Calculated properties

r2SCAN with HSE06's opening gives an a-SiO₂/largely crystalline HfO₂ stack with a dipole layer of AcO_x (remark: a learned potential made the glass) a theoretical band gap of the slab of 4.706 eV.
a dielectric-dependent hybrid + spin-orbit coupling gives the SrHf₀.₂₅Sn₀.₇₅O₃–PbHfO₃ heterointerface (substrate: SrHf₀.₂₅Sn₀.₇₅O₃(001)) a barrier height for holes going from SrHf₀.₂₅Sn₀.₇₅O₃ to PbHfO₃ of -1.379 eV, a theoretical E_g(SrHf₀.₂₅Sn₀.₇₅O₃) of 5.275 eV and a theoretical E_g(PbHfO₃) of 3.492 eV.
HSE06 + spin-orbit coupling gives In0.25Ga0.75As0.3125Sb0.6875/Al0.1875Ga0.8125Sb on GaSb(001) a barrier height for electrons going from In₀.₂₅Ga₀.₇₅As₀.₃₁₂₅Sb₀.₆₈₇₅ to Al₀.₁₈₇₅Ga₀.₈₁₂₅Sb of 0.507 eV, a barrier height for holes going from In₀.₂₅Ga₀.₇₅As₀.₃₁₂₅Sb₀.₆₈₇₅ to Al₀.₁₈₇₅Ga₀.₈₁₂₅Sb of -0.005 eV, a theoretical E_g(In₀.₂₅Ga₀.₇₅As₀.₃₁₂₅Sb₀.₆₈₇₅) of 0.297 eV and a theoretical E_g(Al₀.₁₈₇₅Ga₀.₈₁₂₅Sb) of 0.800 eV.
DFT-r2SCAN gives the ZrSi₂/Si(110) metal-semiconductor junction, with interfacial Y an areal energy density of the interface of 0.48 J m⁻².
r2SCAN+rVV10 with HSE06 band edges predicts that an I4̄2d CdGeAs₂(110)/P4̄m2 AlInP₂(100) [zincblende (110)] stack, lattice match 3 (remark: this method missed its lab check) has a barrier height for holes going from CdGeAs₂ to AlInP₂ of 0.77 eV and a barrier height for electrons going from AlInP₂ to CdGeAs₂ of -0.96 eV.
r2SCAN with hybrid band edges predicts that amorphous Y₀.₉Si₀.₁O₁.₅₅ on a 4H-SiC substrate (remark: a learned potential made the glass) has a barrier height for holes going from 4H-SiC to Y₀.₉Si₀.₁O₁.₅₅ of 2.22 eV.
r2SCAN+rVV10 predicts that P6/mmm YbSi2(11-20) on Fm-3m PaAs(100) has a work of separation of 1.58 J m⁻², a closest atomic contact across the interface of 2.82 Å and a work function difference (YbSi₂ minus PaAs) of 0.71 eV.
dielectric-dependent PBE0 predicts that amorphous Zr₀.₆Mg₀.₄O₁.₃₇N₀.₁₅ on an InGaAs₂ substrate (remark: a learned potential made the glass; this method failed its lab check) has a theoretical E_g (insulator) of 5.134 eV.
HSE06 + spin-orbit coupling predicts that the GaN–Al₀.₉₃₇₅Ga₀.₀₆₂₅N heterointerface (substrate: GaN(0001)) has a barrier height for electrons going from GaN to Al₀.₉₃₇₅Ga₀.₀₆₂₅N of 1.215 eV, a theoretical E_g(GaN) of 3.223 eV and a theoretical E_g(Al₀.₉₃₇₅Ga₀.₀₆₂₅N) of 4.930 eV.
r2SCAN+rVV10 gives a C2/c SrSiO₃(101̄)/R3̄m Bi₂Se₃(0001) stack a work of separation of 0.39 J m⁻², a closest atomic contact across the interface of 2.20 Å and a dipole-induced potential shift at the interface of -0.42 eV.
DFT-r2SCAN gives crystalline IrW/amorphous Al₂O₃, interfacial oxygen 2 nm⁻² (remark: a learned potential made the glass) a vacuum work function of the separated metal slab of 5.380 eV and an unrelaxed W_sep of 2.551 J m⁻².
r2SCAN+rVV10 gives a P4/nmm NdSF(001)/F4̄3m CdSe(100) stack a work of separation of 0.31 J m⁻², a closest atomic contact across the interface of 2.77 Å and a dipole-induced potential shift at the interface of -0.46 eV.
r2SCAN with HSE06 band edges gives Sc3Si5 on Si(110), with segregated C (remark: this method failed its lab check) an n-type Schottky barrier height of 0.62 eV and a p-type Schottky barrier height of 0.50 eV.
r2SCAN+rVV10 predicts that an Im3̄m Ta(110)/C2/c PrNbO₄(010) stack has a closest atomic contact across the interface of 2.05 Å and a dipole-induced potential shift at the interface of 1.88 eV.
r2SCAN+rVV10 gives Au(001) on Al2O3(11−20) (corundum structure) (remark: this method failed a lab check: a work of adhesion's change between two substrates) a work of separation of 0.80 J m⁻², a metal–substrate work of adhesion W_a (not exceeding 2σ_metal) of 0.80 J m⁻² and a contact angle θ of 115 deg. When Au on Al2O3 (α) is measured, the work of adhesion is 0.53 J/m² (solid metal, hydrogen atmosphere, high temperature, contact angle).
DFT-r2SCAN predicts that YSi on Si(001), with segregated Pt has an areal energy density of the interface of 0.35 J m⁻².
r2SCAN+rVV10 predicts that a Fd3̄m YPt₂(110)/Cmcm InBr(010) stack (remark: this method failed a lab check: work of separation) has a work of separation of 1.48 J m⁻².
r2SCAN+rVV10 gives a Fm3̄m AcH₂(111)/Pmmn RuB₂(100) stack a work of separation of 2.49 J m⁻², a closest atomic contact across the interface of 1.29 Å and a work function difference (AcH₂ minus RuB₂) of -2.69 eV.
r2SCAN+rVV10 predicts that an I4₁/amd HfSiO₄(101)/phosphorene stack (remark: this method missed its lab check) has a bulk-crystal DC dielectric constant of the film material in the thickness direction of 11.4 and a bulk high-frequency dielectric constant of the film material along the film normal of 3.77.
r2SCAN+rVV10 with HSE06 band edges gives the MoSSe/WTeSe vdW heterojunction a barrier height for electrons going from WTeSe to MoSSe of 0.249 eV.
r2SCAN+rVV10 with HSE06 band edges predicts that P6₃/mmc Cd(101̄1)/F4̄3m CdSe(110) (remark: this method failed a lab check: a barrier's change between two metals on one substrate) has an n-type Schottky barrier height of 0.06 eV and a p-type Schottky barrier height of 1.33 eV.
dielectric-dependent PBE0 predicts that amorphous Ga₂Hf₂O₇ on a GaN substrate (remark: a learned potential made the glass) has a theoretical E_g (insulator) of 5.597 eV.
r2SCAN+rVV10 gives the CdF₂(111) (fluorite structure)/Rh(111) interface (remark: this method failed a lab check: a work of adhesion's change between two substrates) a work of separation of 0.96 J m⁻², a metal–substrate work of adhesion W_a (not exceeding 2σ_metal) of 0.96 J m⁻² and a contact angle θ of 130 deg.
DFT-r2SCAN gives Si substituting for Ga at the Pd(001)/GaN(0001) interface (at a coverage of 1.42 × 10¹⁴ atoms cm⁻²) (remark: carriers limit the shift; a lone dopant may differ; an idealized interface; this method failed its lab check on Si and Ge) a ΔΦ_Bn (doped − undoped) of -0.60 eV.
r2SCAN+rVV10 gives the WO₃(001) (monoclinic tungsten trioxide structure)/Fe(110) interface (remark: this method failed a lab check: a work of adhesion's change between two substrates) a work of separation of 1.51 J m⁻², a metal–substrate work of adhesion W_a (not exceeding 2σ_metal) of 1.51 J m⁻² and a contact angle θ of 118 deg.
r2SCAN+rVV10 gives an Aea2 Si₂CN₄(100)/Pm3̄m NiAl(110) stack (remark: an idealized interface; this method failed its lab check) an inverse areal capacitance of the interface with ions held fixed of -1.9 m²/F and a ΔEOT (frozen ions) of -0.7 Å.
r2SCAN+rVV10 gives a P6₃/mmc Zr(0001)/Pna2₁ BiInO₃(100) stack (remark: this method failed a lab check: work of separation) a work of separation of 4.40 J m⁻².
r2SCAN+rVV10 with HSE06 band edges gives a F4̄3m GaN(110)/Pnma YScO₃(100) stack a barrier height for holes going from GaN to YScO₃ of 1.52 eV and a barrier height for electrons going from YScO₃ to GaN of -1.78 eV.
DFT-r2SCAN gives amorphous Ta₀.₇Ca₀.₃O₂.₀₅ on a 4H-SiC substrate (remark: a learned potential made the glass) a dielectric film density of 6.231 g cm⁻³ and an ion-clamped dielectric constant of the insulator of 3.615.
DFT-r2SCAN predicts that the Au₂Pb/6H-SiC(0001) metal-semiconductor junction has an areal energy density of the interface of 1.29 J m⁻².
DFT-HSE06 gives Pt segregated on the Ti site at the C49-TiSi₂(131)/Si(111) contact interface (at a coverage of 1.3 × 10¹⁴ atoms cm⁻²) (remark: another sort of site lies lower; an idealized interface; the same calculation in r2SCAN failed its lab check) an electron Schottky barrier height of 0.70 eV and a Schottky barrier height to p-type material, φ_Bp of 0.45 eV.
r2SCAN+rVV10 gives an I4/m Ba₂CaWO₆(112)/R3̄m Ba₂NF(101̄4) stack a work of separation of 1.05 J m⁻², a closest atomic contact across the interface of 2.56 Å and a dipole-induced potential shift at the interface of 1.38 eV.